DFT results

compound	space group	case	theory	remark	result	lab value
Zr3GeO8	Pmmm	-	DFT-PBEsol	without LO-TO splitting	highest-frequency Γ mode without LO–TO splitting 822 cm-1	-
HgZn<sub>3</sub>STe<sub>3</sub>	P3m1, No. 156	+2.4% biaxial strain in the (10-10) plane, other dimensions held	DFT-r2SCAN	-	mean nearest-neighbour distance 2.593 Å; shortest S–neighbor distance in the first coordination shell 2.364 Å; longest S bond length in the first coordination shell 2.606 Å	-
KPbTlBr<sub>6</sub>	P312, No. 149	-	DFT (LDA)	without LO-TO splitting	highest-frequency Γ mode without LO–TO splitting 153 cm-1	-
BaCdS2O8	R-3	on the lattice of BaMgS2O8	r2SCAN+D4	-	static dielectric constant ε<sub>0</sub> 7	-
Zr2Pt3Al	R-3m	-	DFT-PBEsol	-	C<sub>33</sub> 355.6 GPa; C<sub>44</sub> 40.82 GPa; unscreened plasma energy averaged over polarisation directions 3.278 eV; free-carrier plasma energy in the ab plane 3.211 eV; Drude plasma frequency for light polarized along c 3.407 eV; direction-averaged resistivity scaling figure of merit (ρ<sub>0λ</sub>) 12.72 10⁻¹⁶ Ω m²	-
L12 Ni3Fe	Pm-3m	-	AM05+SOC	-	magnetic moment per atom 1.2 Bohr magnetons per atom	saturation moment per atom = 1.22 μB (single crystal, 300 K, atomically ordered, volume magnetization)
YGeBi	Cmcm	-	DFT-PBEsol	-	incompressibility 69 GPa	-
BaRh<sub>2</sub>Mg<sub>3</sub>	P6/mmm, No. 191	-	DFT-HSE06	-	lowest zone-centre optic mode frequency (negative when imaginary) 62.32 cm-1	-